{"formula": "low-density amorphous InGaZnO4 (5.24 g/cm³)", "case": "O atom (neighbours Ga at 1.84 Å (which has 4 O), Zn at 1.94 Å (4 O), In at 2.08 Å (5 O); 3.29 Å from the defect) at an O vacancy (charge 0; the missing O was bonded to 1 In, 1 Ga and 1 Zn; nearest metals Zn at 1.6 Å, Ga at 1.8 Å, In at 2.5 Å, Zn at 2.6 Å and In at 3.1 Å), broadening of 1 eV, energy axis shifted so the ZnO peak matches experiment", "xc": "r2SCAN with half a core hole", "remark": "such values missed their lab check; a learned potential made the glass", "leading-edge position of the O K-edge XAS at σ_abs = 0.25 Mb [eV]": 532.08, "E_centroid (O K-edge XAS, 528–548 eV) [eV]": 538.66, "location of the 1st of 2 maxima in the O K-edge absorption cross-section [eV]": 536.6, "O K-edge absorption peak energy (2nd of 2 peaks) [eV]": 541.8}